1. a-InGaZnO4 at a low density of 4.75 g/cm³, O atom (bonded to 2 Ga and 1 Zn; 2.76 Å from the defect) at interstitial H (charge -1; as H on metal; nearest metals In at 1.8 Å, Ga at 3.0 Å, Ga at 3.0 Å, In at 3.0 Å and Zn at 3.1 Å): DFT (r2SCAN) (remark: such values missed their lab check; a learned potential made the glass; usually not the lowest form at this charge) ¹⁷O quadrupole coupling constant (C_Q) 5.25 MHz, EFG asymmetry parameter η 0.49